Simulation summary

Crystal, Symmetry, Theory, Remark, Result
monoclinic Ni₃Al₄O₉(001) slab, Cm, r2SCAN meta-GGA, may be polar, specific surface energy 1.5 J/m²
monoclinic Ca₇Ag₂₄CuF₄₈, Cm, r2SCAN meta-GGA, -, mean atomic volume 16 Å3/atom